First-principles data

When double perovskite strontium aluminum tantalate is calculated with r²SCAN, the energy cost of O<sub>2</sub> loss is 10.48 eV per molecule and the weight fraction released as O<sub>2</sub> in the first step is 10.9 %.
When Ac<sub>2</sub>AgO<sub>4</sub> [I4/mmm] is calculated with r²SCAN, the energy cost of O<sub>2</sub> loss is 1.87 eV per molecule and the weight fraction released as O<sub>2</sub> in the first step is 2.6 %.
We ran r²SCAN on Li<sub>5</sub>OsO<sub>6</sub> [C2/m] and found that its energy cost of O<sub>2</sub> loss is 4.04 eV per molecule and its weight fraction released as O<sub>2</sub> in the first step is 8.5 %.
When Cs3CrO4F [I4/mcm] (species: O2, start: crystal) is calculated with PBE, the energy cost of O<sub>2</sub> loss is 7.17 eV per molecule and the weight fraction released as O<sub>2</sub> in the first step is 4.0 %.
We ran r²SCAN on scheelite-type KOsO<sub>4</sub> and found that its energy cost of O<sub>2</sub> loss is 2.06 eV per molecule and its weight fraction released as O<sub>2</sub> in the first step is 5.5 %.
We ran r²SCAN on KBa<sub>2</sub>CuO<sub>4</sub> [I4/mmm] and found that its energy cost of O<sub>2</sub> loss is 3.09 eV per molecule and its weight fraction released as O<sub>2</sub> in the first step is 3.6 %.
We ran r²SCAN on RbO3 [P21] (species: O2, start: crystal) (remark: the crystal is unstable) and found that its energy cost of O<sub>2</sub> loss is -0.31 eV per molecule.
When Na4FeO5 [P-1] is calculated with r²SCAN+U (remark: the crystal is unstable), the energy cost of O<sub>2</sub> loss is -0.19 eV per molecule.